Simulation summary

compound; symmetry; method; mean atomic volume [Å^3/atom]
LuIrFeB2; I-4m2; LDA; 11.5